## WF6 on the (101) surface of α-cristobalite SiO2 carrying 4.9 Si–CH3 groups per nm², molecular adsorbate, areal density 0.61 nm⁻²
r2SCAN+rVV10 results
remark: not checked against measurements; at best metastable, as a reacted form is lower in r2SCAN+rVV10
adsorption energy (negative if bound): -0.27 eV

## CoCp(CO)2 adsorbed on bare Si(100), with buckled dimers (p(2×2)), coverage 0.85 per nm², intact
ωB97M-V//r2SCAN+rVV10 results
remark: the same calculation in r2SCAN+rVV10 missed its lab check; partly dissociated, with a bond stretched by over 18%
adsorption energy (negative if bound): -2.08 eV